DFT results

[r2SCAN] BaAl2ZrO6 (P21/c), pressurized to 5 GPa: volume = 13.2 Å³/atom
[HSE06] Na4GaCl5 (C2/m), +1% equibiaxial strain in (001): calculated band gap = 4.71 eV
[r2SCAN] Ir5CuAl4 (P4/mmm), -0.5% equibiaxial strain in (001): strain normal to the (001) plane = 0.440 %
[PBEsol] BeAg2PbTe4 (Ama2): density of states within about 0.4 eV of the Fermi level = 0.434 states/eV per atom
[r2SCAN] SrMgPt4Sn2 (R-3m), uniaxially strained by +1.5% along [0001], zero transverse strain: calculated band gap = 0.00 eV
[rev-vdW-DF2] MgGe5O6 (P4mm), pressurized to 3 GPa: calculated smallest direct gap = 1.224 eV
[r2SCAN+D3(BJ)] BiAs7S12 (Pm), +0.8% biaxial strain in the (010) plane: longest distance from As to its first shell of neighbours = 2.671 Å, strain normal to the (010) plane = -0.253 %
[HSE06] Pb2Cd2SnSe5 (P-1), P-1 ordered phase, 60% dissimilar pairs (remark: doubtful: it includes the strain energy of another functional's geometry): energy relative to the C2/m order = -9.683 meV/atom